| Compound | Space group | System | Functional | Remark | Result |
|---|---|---|---|---|---|
| cubic CoGa2Ru | No. 225 | - | PBEsol+DMFT | - | largest long-lived d-shell local moment in the paramagnetic state 0.148 μB; largest instantaneous d-shell magnetic moment 1.418 μB; effective mass enhancement 1.312 |
| Pb2SnSSe2 | Imm2 | (010) surface, 12.0 Å film | HSEsol | - | valence band maximum below the vacuum level 4.74 eV |
| CaPt2ZnSi | P4/nmm | neutral Ca vacancy, 30-atom cell | hybrid DFT (HSE06) | - | density of states within about 0.4 eV of the Fermi energy 0.365 states/eV per atom |
| triclinic MnSb2Te4 | No. 2 | - | DFT-PBEsol | not the ground state | a 4.204 angstrom; b 7.222 angstrom; lattice constant c 14.37 angstrom |
| Br8Nb3 | - | neutral Nb vacancy defect in a sheet, cell size N_atoms = 33 | DFT (r2SCAN) | - | thickness t measured between outermost atomic centres 3.877 angstrom; average outward movement of the atoms coordinating the defect site 0.028 angstrom; largest host-atom relaxation distance 0.358 angstrom |
| hexagonal AlB6Hf2 | No. 191 | (10-10) facet, 18.5 Å thick layer | PET-OMat-S (machine-learned potential) | - | surface energy σ 2.97 J m⁻² |
| rhombohedral AlBaCu2 | No. 166 | (10-10) facet, 7.4 Å thick layer | DFT-PBEsol | - | mean nearest-neighbour (NN) spacing 2.592 angstrom; slab thickness between the outermost nuclei 6.051 angstrom; min. internuclear distance 2.378 angstrom |
| tetragonal Mg5Pd | No. 123 | neutral Pd vacancy defect, cell size N_atoms = 24 | DFT (r2SCAN) | - | average outward movement of the atoms coordinating the defect site -0.028 angstrom; largest host-atom relaxation distance 0.034 angstrom |
| monoclinic Ge3Ti4W | No. 15 | neutral Ge vacancy defect (next to 8 Ti and 2 W), pure-element reservoirs, 32-atom supercell | r²SCAN+SOC | doubtful: it includes the strain energy of another functional's geometry | formation energy 3.88 eV |
| face-centered cubic Pd | - | vanadium on a lattice site, 1 out of 27 | DFT (r2SCAN) | - | a 3.898 angstrom; ⟨d⟩ from the doped site to its 12 NNs 2.707 angstrom; ΔV_atom/V_atom -0.610 % |
| NaFe2BiO6 | R3 | neutral Bi vacancy, 40-atom cell, from the pure elements | SOGGA | doubtful: it includes the strain energy of another functional's geometry | formation energy 4.41 eV |
| orthorhombic RuTi3 | No. 71 | - | PET-OMAD-S (machine-learned potential) | without LO-TO splitting | maximum zone-center phonon frequency (no LO-TO splitting) 283 cm⁻¹ |
| tetragonal Cl4MoO | No. 79 | N incorporated on the O sublattice, 1 out of 4 | r²SCAN+D3(BJ) | - | a 8.280 angstrom; lattice constant c 4.040 angstrom; average distance from the dopant site to its nearest neighbor 1.686 angstrom; ΔV_atom/V_atom -1.095 % |
| BaIrAlO6 | P312 | (11-20) surface, 10.1 Å film | DFT (r2SCAN) | - | valence band maximum below the vacuum level 5.84 eV |
| orthorhombic AlGa2N4Y | No. 25 | - | hybrid DFT (HSE06) | - | optical transition energy (median) 8.141 eV |
| YScInN3 | Pmmn | - | SCAN+rVV10 | doubtful | m_h* (harmonic average over directions) 0.577 m_e |